Calculated properties

According to r2SCAN meta-GGA, K1 O2 Tl1 (R-3m) has an electron effective mass of 0.33 m_e.